{"formula": "SiC", "sg": "Pbca", "case": "start: r²SCAN, carriers: holes", "xc": "G₀W₀@r²SCAN", "minimum directional hole effective mass (G₀W₀) [m_0]": 0.58, "one-shot GW effective mass of holes in the heaviest direction [m_0]": 2.80, "assured G0W0 hole DOS effective mass [m_0]": 1.57, "Nv*K* (holes, G_0W_0)": 1.6, "assured hole Fermi-surface complexity factor Nv*K* at the G₀W₀ level": 1.6}